r²SCAN run on erbium nickel germanide Er2Ni12Ge7 in P-6, no. 174, (12-31) surface, spin-paired calculation finished: surface energy = 1.57 J/m2
r²SCAN run on FeCo3Ge in Cmcm finished: bulk modulus = 189 GPa
r²SCAN run on Ru2Sn3 intermetallic in I-42m, no. 121 finished: calculated band gap = 0.00 eV
r²SCAN run on Sc4NiAl intermetallic in F-43m, no. 216 finished: energy of formation = -0.37 eV/atom
r²SCAN run on Dy2PdGe in P21/m finished: volume = 22.7 Å³/atom
r²SCAN run on niobium carbide Nb5C4 in I4/m, no. 87 finished: bulk modulus = 253 GPa
r²SCAN run on Mn5Si in C2/m, (101) surface finished: surface energy = 1.64 J/m2
r²SCAN run on LiNb3Cl8 in Cmce finished: energy of formation = -1.63 eV/atom
r²SCAN run on Sc2AgAl intermetallic in P4/mmm, no. 123, (110) surface finished: surface energy = 1.33 J/m2
r2SCAN, initial state alone run on BiAl(BO3)2 in C2, element: O finished: mean initial-state estimate of the O 1s binding energy = 526.42 eV, range of the initial-state estimates of O 1s over the sites = 0.78 eV
HSE run on Mn16PdCr7O32 in P-1 (remark: the magnetic order is undecided) finished: largest atomic moment = 4.10 μB, magnetisation = 0.08 T, lead of parallel spins over the best other order = -35.8 meV per magnetic atom
r2SCAN+rVV10 run on gallium aluminum telluride GaAl2Te3 in C2/m, no. 12 (remark: no self-trapped carrier was found) finished: hole self-trapping energy = 0.00 eV
r²SCAN run on W11Al4 in P42/mnm, (101) surface finished: surface energy = 3.13 J/m2
HSE run on calcium zinc vanadium oxide Ca7ZnV8O16 in C2/m, no. 12 finished: net moment = 0.00 μB/atom
r²SCAN run on CoGaSn intermetallic in F-43m, no. 216, interstitial C finished: binding energy of one added C atom = -2.36 eV, volume that one added C atom takes up = 13.7 Å³, change of the cell's net moment with one C atom added = 0.00 μB
DD-r2SCANH with spin-orbit coupling run on Sr2VO4Br in Pbcm, no. 57 finished: excess of the least direct gap over the band gap by DD-r2SCANH = 0.02 eV